Calculated properties

crystal & space group & case & functional & remark & result \\
\hline
Ti6Co5Ir & Immm & - & DFT-HSE06 & - & DOS near EF (about ±0.4 eV) 0.384 states/eV per atom; spin polarization near EF 58.24 %; largest local spin magnetic moment μ_spin 1.811 Bohr magnetons \\
FeSnPb & Ima2 & spins alternating (001) planes & r2SCAN+rVV10 & - & DOS near EF (about ±0.4 eV) 0.456 states/eV per atom; largest local spin magnetic moment μ_spin 2.779 Bohr magnetons \\
W2Sc2BC2 & P1 & +0.8% biaxial strain parallel to (001) & DFT-PBEsol & - & DOS near EF (about ±0.4 eV) 0.430 states/eV per atom; ΔE vs. the undeformed cell 2.097 meV/atom; mean in-plane normal stress in the tension-positive convention 3.138 GPa \\
Al6Ga2Mn & P-62m & P-62m site ordering, fraction of unlike pairs = 67% & SCAN & not the ground state; doubtful & DOS near EF (about ±0.4 eV) 0.404 states/eV per atom \\
GaScYLaC & Pmmm & +1.6% biaxial strain parallel to (001) & DFT-PBEsol & - & DOS near EF (about ±0.4 eV) 0.582 states/eV per atom; ΔE vs. the undeformed cell 5.063 meV/atom; mean in-plane normal stress in the tension-positive convention 2.460 GPa \\
Mo3SnSe2Te6 & P3m1 & - & BEEF-vdW & - & DOS near EF (about ±0.4 eV) 0.269 states/eV per atom \\
WHfSSe2Te & P3m1 & - & rev-vdW-DF2 & - & DOS near EF (about ±0.4 eV) 0.306 states/eV per atom \\
C26H12Br4GaS14 & P21/m & -0.8% biaxial strain parallel to (001) & rVV10 & - & DOS near EF (about ±0.4 eV) 0.055 states/eV per atom; ΔE vs. the undeformed cell 0.142 meV/atom; mean in-plane normal stress in the tension-positive convention -0.202 GPa \\
ZrCo6Si6 & P6/mmm & - & WC & - & DOS near EF (about ±0.4 eV) 0.635 states/eV per atom \\
Ir6LiAl5 & Cmmm & - & MS-PBEl & - & DOS near EF (about ±0.4 eV) 0.205 states/eV per atom \\
Ga3MoZr4 & I4/mcm & pressurized to 8 GPa & HSE12s & - & DOS near EF (about ±0.4 eV) 0.732 states/eV per atom \\
Ni2ScSi3 & I4/mmm & under uniaxial strain of +3% in the [100] direction & DFT-HSE06 & - & DOS near EF (about ±0.4 eV) 0.358 states/eV per atom \\
GaIn5Te8 & I-4 & under uniaxial strain of -3% in the [001] direction & DFT-r2SCAN & - & DOS near EF (about ±0.4 eV) 0.287 states/eV per atom; ΔE vs. the undeformed cell 2.991 meV/atom; longitudinal stress in uniaxial tension (+) or compression (−) -1.006 GPa \\
NbWS2Se2 & P-3m1 & - & r2SCAN+D3(BJ)-ATM & - & DOS near EF (about ±0.4 eV) 0.365 states/eV per atom \\
Ni4YB & P6/mmm & +0.5% biaxial strain parallel to (0001) & DFT-r2SCAN & - & DOS near EF (about ±0.4 eV) 0.565 states/eV per atom; ΔE vs. the undeformed cell 0.551 meV/atom; mean in-plane normal stress in the tension-positive convention 1.610 GPa \\
Al6Rh2IrCo2Ru & Pmm2 & Pmm2 site ordering, fraction of unlike pairs = 50% & HSEsol & - & DOS near EF (about ±0.4 eV) 0.133 states/eV per atom \\